DFT results

zinc-blende AlAs (space group F-43m), Be incorporated on the Al sublattice next to Be incorporated on the Al sublattice (Be_Al–Be_Al), lowest-energy configuration for each charge state
functional: HSEsol
remark: the pair may not be bound; not checked against measurements
E(2−/−) - E_VBM: 0.41 eV
shift per unit pressure of the (-1/-2) defect level measured from the valence band edge, E_T − E_V: 1 meV/GPa
rate of change with pressure of E_C − E_T for the (-1/-2) level: -21 meV/GPa

single chromium adatom at an A-type step, with its square microfacet, on Ru(0001)
functional: transition-state theory on PBEsol
remark: the same calculation in r2SCAN+rVV10 missed its lab check on barriers; functionals disagree on its spin
Γ_edge per path for hops along the step foot at 25 °C: 5.2 s⁻¹
Γ_edge per path for hops along the step foot at 100 °C: 1300 s⁻¹
Γ_edge per path for hops along the step foot at 250 °C: 750000 s⁻¹
Γ_edge per path for hops along the step foot at 400 °C: 2.5e+07 s⁻¹

Si3Ge (P-4m2) with Bi on 0.521% of the Si sites (1.9×10²⁰ cm⁻³), ordered alloy, periodic array of neutral dopants, site beside 2 Si and 2 Ge, at the undoped r2SCAN lattice, site symmetry mm2, no spin-orbit coupling
functional: LAK on r²SCAN geometries
remark: the same calculation in HSE06 missed its lab check; another form is close in energy, and other methods may prefer it
calculated ΔE_g (undoped host, same electron density, jellium background): 0.002 eV

orthorhombic Sb2Se3 (space group Pnma), Gd on Sb's site, on the 4c site with 6 Se neighbours at a mean 2.95 Å
functional: r²SCAN+rVV10
gadolinium Bader net charge at a total defect charge of +2: 1.86 e
gadolinium Bader net charge at a total defect charge of 0: 1.87 e
gadolinium Bader net charge at a total defect charge of -2: 1.83 e

a-InZnO (In:Zn = 1:5), O atom (bonded to 4 Zn; 2.99 Å from the defect) at an O vacancy holding one H (charge -1; as H on metal; the missing O was bonded to 1 In and 3 Zn; nearest metals Zn at 1.8 Å, Zn at 2.0 Å, Zn at 2.2 Å, In at 2.7 Å and Zn at 3.0 Å)
functional: HSE06 on r²SCAN geometries
remark: such values missed their lab check; a learned potential made the glass; it may ionize in a larger cell; metals trap two of the electrons, and in HSE06 such forms are almost never as stable as charge +1; includes a lasting rearrangement of the glass
¹⁷O quadrupole coupling C_Q (eQV_zz/h): -2.05 MHz

the reaction SiH2Cl2* → SiHCl2* + H* on Ni/Si-terminated NiSi(111) precovered with 1.3 iPr-amd per nm², 1.54 nm² cell, iPr-amd: N,N'-diisopropylacetamidinate
functional: rev-vdW-DF2
remark: the saddle is mainly another motion than the bond's breaking
length of the breaking Si-H bond in the transition state: 1.53 Å
absolute value of the transition-state imaginary frequency, frozen slab: 45 cm⁻¹
q_ads(TS), net Bader charge: -0.15 e
ZPE(TS) − ZPE(reactant state): -0.02 eV

a Ga vacancy with added H near the interface of pseudomorphic Al0.25Ga0.75N on GaN(0001), 4.2 Å into the Al0.25Ga0.75N from interface 1, the Ga face, (0001), of GaN against Al0.25Ga0.75N
functional: r²SCAN
remark: one site in one model; one charge is only metastable; the defect moves or rebonds away from this site; a broken-symmetry spin state; the same calculation in HSE06 missed its lab check
+4/+1 CTL relative to the GaN VBM: -0.17 eV
+2/+1 CTL relative to the GaN VBM: -1.18 eV

first intermediate in the aqueous cleavage of the Ge-O bond of GeF3-OSi(OH)3 (a cluster model of a silicate of Ge) by acid hydrolysis with H3O⁺, 3 further explicit waters, etchant at 1 mol/L, associative path; at this point: adduct
functional: ωB97M-V/SMD//B3LYP-D4
bond order (Wiberg) of the Ge–O linkage to the departing fragment: 0.73
IAO atomic charge at the Ge centre: 1.93 e
IAO partial charge of the leaving oxygen atom: -0.97 e